DFT results

Q: What does EAM (force field) give for a (001) slab of Ti₂Ag (I4/mmm) (5.9 Å thick layer)?
A: The surface energy is 1.64 J/m2.

Task: estimate the AM05 result for a (11-20) slab of NaBiTe₂ (R-3m) (9.0 Å thick layer) (remark: doubtful: it includes the strain energy of another functional's geometry).
Answer: surface energy 0.28 J/m2

Task: estimate the DFT-PBEsol result for a (11-20) slab of NiCu₂Al (R-3m) (3.9 Å thick layer).
Answer: surface energy 1.77 J/m2

Q: What does revPBE give for a (001) slab of FeSi-type OsSi (P2₁3) (7.1 Å thick layer) (remark: doubtful: it includes the strain energy of another functional's geometry)?
A: The surface energy is 2.52 J/m2.

Task: estimate the DFT-r2SCAN result for a (11-20) slab of AgCu₂ (P-3m1) (5.4 Å thick layer).
Answer: surface energy 1.29 J/m2

Q: What does MACE-MPA-0 (machine-learned potential) give for a (100) slab of MgScSe₂I (I-4m2) (8.5 Å thick layer)?
A: The surface energy is 0.29 J/m2.

Q: What does DFT-PBE give for a (110) slab of chalcopyrite ZnGeAs₂ (5.9 Å thick layer) (remark: doubtful: it includes the strain energy of another functional's geometry)?
A: The surface energy is 0.56 J/m2.

Task: estimate the PW91 result for the (100) surface of CoPtSi2 (Pmn21) (5.1 Å film) (remark: doubtful: it includes the strain energy of another functional's geometry).
Answer: surface energy 1.97 J/m2